According to ωB97M-V//ωB97X-D3(BJ), the gas-phase dissociative electron attachment e⁻ + SiF2(NHMe) → SiF(NHMe) + F⁻ (remark: not checked against measurements) has a thermodynamic threshold energy at 0 K of 0.98 eV.
At the ωB97M-V//ωB97X-D3(BJ) level, gaseous NiO⁻ (quartet, anion of: nickel monoxide) (remark: the doublet is spin-contaminated, so the true gap may differ much; a ground state's spin is unsure) shows a doublet-state electronic energy with respect to the quartet state of 0.08 eV.
At the rev-vdW-DF2 level, a 5-layer stack of BN in Ab Bc Ab Ca Ac stacking (sites lettered from the bottom, anions in capitals) (remark: not checked against measurements) shows an interlayer gap d between layers 1 and 2 from the bottom, measured between facing atomic planes of 3.272 Å, an interlayer gap d between layers 2 and 3 from the bottom, measured between facing atomic planes of 3.261 Å, an interlayer gap d between layers 3 and 4 from the bottom, measured between facing atomic planes of 3.259 Å and an interlayer gap d between layers 4 and 5 from the bottom, measured between facing atomic planes of 3.285 Å.
At the LDA on r2SCAN+rVV10 geometries level, a freestanding (101)-oriented HfO₂ thin film 8 cation layers thick, cut from the ferroelectric orthorhombic Pca2_1 phase (polar axis c, with 3 H2O taken up on each face per 36 Å² cell) (remark: not checked against measurements) shows an energy of the uncleaved crystal above the bulk monoclinic phase (space group P21/c) of 48.6 meV per cation.
According to r2SCAN+rVV10, the reaction PH3(g) → PH2* + H* (dissociative adsorption; PH2 goes to the Si atom and H to the Ga atom) at the two atoms of one dimer (bare Si and bare Ga) on clean Si(001) 2×1 (2.36 nm² cell) (remark: this method missed its lab check on barriers) has an apparent activation energy (TS relative to the separated reactants) of -0.02 eV and a barrier for the reverse reaction of 1.41 eV.
At the rev-vdW-DF2 level, solid C24H54O3Si3 (SMILES CC(C)(C)[Si]1(C(C)(C)C)O[Si](C(C)(C)C)(C(C)(C)C)O[Si](C(C)(C)C)(C(C)(C)C)O1) (molecular crystal, space group R-3c, 2 formula units per primitive cell) shows a mean Si–O bond distance of 1.674 Å, a mean Si–C bond distance of 1.922 Å, a nearest C–H distance between neighboring molecules of 2.70 Å, an intermolecular d_min(H···H) of 2.39 Å and an intermolecular d_min(C···C) of 3.73 Å.
At the ωB97M-V/SMD//B3LYP-D4 level, the V-O hydrolysis step in acidic wet etching of V₂O₅ (modeled by the VO(OH)₂-OVO(OH)₂ cluster) with aqueous H₃O⁺ (3 further explicit waters, etchant at 1 mol/L, hydrolysis) (remark: this method missed its lab check; probably too high, as the hydronium must stay beside the bond; the metal has fewer neighbors than in many solids, so may react far more easily than its film; the metal may hold too few waters; ωB97M-V's barriers on metals are below measured ones; forms with a further bridge, which can be much lower, were left out) shows a gas-phase electronic contribution to the activation free energy at 25 °C of -30.2 kJ mol⁻¹, a solvation contribution to the Gibbs free energy of activation (implicit solvent, 25 °C) of 30.5 kJ mol⁻¹, a ΔZPVE term in ΔG‡ (25 °C) of 10.2 kJ mol⁻¹, a thermal enthalpy component of the free energy barrier at 25 °C of -4.9 kJ mol⁻¹ and an entropy correction (-TΔS) to the Gibbs activation energy at 25 °C of 66.0 kJ mol⁻¹.
At the HSE06 level, polar orthorhombic ZrO₂ with Ti substituting for 18.8% of the cations (stress-free, one quasi-random Zr26Ti6O64 cell) (remark: not checked against measurements; uncertain, as one strain is very soft) shows a bulk modulus (Voigt–Reuss–Hill average) of 118 GPa and a shear modulus G (VRH) of 69 GPa.